Simulation summary

cubic BAs (F-43m) (uniaxial deformation normal to the (111) planes, Poisson effect suppressed) was studied in r2SCAN meta-GGA (remark: not checked against measurements), where its theoretical strength in uniaxial strain, taken at the first true-stress peak equals 27.8 GPa, its engineering tensile strain at peak stress equals 15 % and its ratio of theoretical strength to longitudinal modulus equals 0.080.
Within DFT (PBEsol), cubic SiC (F-43m) (uniaxial deformation normal to the (111) planes, Poisson effect suppressed) (remark: not checked against measurements) is found to have a theoretical strength in uniaxial strain, taken at the first true-stress peak of 47.4 GPa and an engineering tensile strain at peak stress of 15 %.
AlAs (F-43m) (in uniaxial strain normal to (110), lateral lattice held) was studied in DFT (PBEsol) (remark: not checked against measurements), where its theoretical strength in uniaxial strain, taken at the first true-stress peak equals 16.0 GPa and its engineering tensile strain at peak stress equals 27 %.
cubic CdTe (F-43m) (uniaxial deformation normal to the (110) planes, Poisson effect suppressed) was studied in RPBE (remark: not checked against measurements; in r2SCAN an instability sets in before the peak), where its theoretical strength in uniaxial strain, taken at the first true-stress peak equals 4.75 GPa and its engineering tensile strain at peak stress equals 18 %.